Calculated properties

Formula & Symmetry & Case & Theory & Remark & Thermoelectric power (TEP) at 300 K with doping of 1e+18 per cubic centimetre [uV/K] & Thermoelectric power (TEP) at 300 K with doping of 1e+19 per cubic centimetre [uV/K] & Thermoelectric power (TEP) at 300 K with doping of 1e+20 per cubic centimetre [uV/K] & Thermoelectric power (TEP) at 300 K with doping of 1e+21 per cubic centimetre [uV/K] \\
\hline
HfCoAs & Pnma & electrons & HSE06 + spin-orbit coupling & - & -39 & -41 & -52 & -23 \\
monoclinic NbO$_{2}$ & No. 13 & conduction electrons & r²SCAN + spin-orbit coupling & The undoped crystal's own electrons and holes change the coefficient by 10 μV/K or more up to 10²¹ per cm³ at 300 K, up to 10²¹ at 600 K and up to 10²¹ at 900 K, and the second set's often at heavier doping and lower temperature too. Those values, of which some even have their sign reversed, hang on the overlap, and on giving electrons and holes the same relaxation time. r2SCAN can close a real gap & 8 & 8 & 7 & -15 \\